Calculated properties

MoOCl₃* on H-precovered Mo(110), 10.7 H nm⁻² (simulation cell of 1.12 nm² in the surface plane) was studied in optB88-vdW//rev-vdW-DF2 (remark: the same calculation in rev-vdW-DF2 missed its lab check on clean surfaces; it may split as it lands), where its adsorption energy (negative if bound) equals -4.24 eV.

Within RPBE//rev-vdW-DF2, NiCp(NO) adsorbed on Al/Ni-terminated NiAl(110) precovered with 2.1 CH3CH(CH2)CH3 per nm² (simulation cell of 0.94 nm² in the surface plane) (remark: the same calculation in rev-vdW-DF2 missed its lab check on clean surfaces) is found to have an adsorption energy (negative if bound) of -0.25 eV and a change in adsorption energy from the clean surface (positive if weaker) of 0.32 eV.